Simulation summary

Formula  Space group  measured  Functional  Result
SrPt3Al2  P6/mmm  -  DFT (r2SCAN)  density 11.03 g/cm³; energy above competing phases -37 meV/atom; cohesive energy 5.44 eV/atom; states at Fermi level 0.22 per eV per atom
NaNiO2  P2/c  NaNiO2 (monoclinic low-temperature form, C2/m): density = 4.72 g/cm³  r²SCAN+U  density 4.81 g/cm³; energy above competing phases 13 meV/atom
SrAuBi intermetallic  P-6m2  -  DFT (r2SCAN)  density 8.91 g/cm³; energy above competing phases 46 meV/atom; cohesive energy 3.30 eV/atom; states at Fermi level 0.21 per eV per atom
cobalt indium tin sulfide (Co3InSnS2)  R-3m  -  DFT (r2SCAN)  density 7.32 g/cm³; cohesive energy 4.01 eV/atom
MnFeIr4 intermetallic  P4/mmm  -  DFT (r2SCAN)  density 17.83 g/cm³; energy above competing phases 58 meV/atom; cohesive energy 6.24 eV/atom; states at Fermi level 0.71 per eV per atom
Pb4Fe3O8Cl  P4/mmm  density = 7.7 g/cm³ (hematophanite)  r²SCAN+U  density 8.14 g/cm³; energy above competing phases 19 meV/atom
Sn3(PO4)F3  R3  -  DFT (PBE)  density 3.99 g/cm³; energy above competing phases -6 meV/atom; cohesive energy 4.66 eV/atom
titanium indium nitride (Ti3InN)  Pm-3m  density = 6.15 g/cm³ (cubic, X-ray density)  DFT (r2SCAN)  density 6.13 g/cm³; energy above competing phases 8 meV/atom; cohesive energy 5.22 eV/atom; states at Fermi level 0.43 per eV per atom